Formula  Symmetry  System  Functional  Remark  Result  observed
molybdenum(IV) telluride  -  2D slab  HSE06@PBE  -  computed electronic band gap 1.51 eV  -
Hf₃Zr₃O₂  #149  2 + 2 superlattice  DFT-PBEsol  -  ΔEf -1.48 eV per atom  -
B2 LiMg  #221  -  DFT-PBEsol  -  Poisson's ratio (Voigt–Reuss–Hill average) 0.230; polycrystalline longitudinal sound velocity 6.168 km/s; polycrystalline transverse sound velocity 3.652 km/s; Debye temperature ΘD from the average sound velocity 443.8 K  -
TaNbC2  Pmma  -  DFT-PBE  -  average volume per atom 11.2 Å^3/atom  -
In2AlGaO6  P-6m2  1 + 1 superlattice  HSE06@PBE  -  computed electronic band gap 3.45 eV  -
B₂S₂Te  -  2D slab, two layers, parallel, S over S  PBE+D3(BJ)  -  work function 3.68 eV  -
Ta₃Ti₃BSi₂  #157  2 + 2 superlattice  DFT-PBE  -  ΔEf -0.59 eV per atom  -
tantalum disulphide  -  2D slab  DFT-PBE  -  work function 5.03 eV  -
Zn₄S₃Se  #8  -  DFT-r2SCAN  -  orientationally averaged effective hole mass (harmonic average) 0.396 m_0  -
PdAuSn₄Bi₄  #5  1 + 1 superlattice  MACE-MPA-0 (machine-learned potential)  -  average volume per atom 28.0 Å^3/atom  -
vanadium(IV) telluride  -  2D slab, two layers, turned 180°, Te over Te  PW91  -  density of states within about 0.2 eV of the Fermi energy 0.582 states/eV per atom; spin polarization P close to the Fermi level 0.32 %; largest local magnetic moment (spin contribution) 1.120 μ_B  -
A15 Mo₃Al  -  -  PET-MAD-S 1.6 (machine-learned potential)  -  ΔEf -0.25 eV per atom  -
manganese monoantimonide  #194  -  DFT-PBEsol  -  magnetic moment per atom 1.42 Bohr magnetons per atom  saturation moment per atom 1.75 μB (0 K)
Sn2GeSiO8  I-4  -  AM05  doubtful  orientationally averaged effective hole mass (harmonic average) 7.345 m_0  -
PdRuCo8  P2/c  2 + 2 superlattice  optB86b-vdW  -  magnetic moment per atom 1.27 Bohr magnetons per atom  -
GeBiSbSe₄  -  2D slab  rev-vdW-DF2  -  unit-cell edge length a 4.033 Å; mean nearest-neighbour distance 2.805 Å; vertical height h between the lowest and highest atoms 10.59 Å  -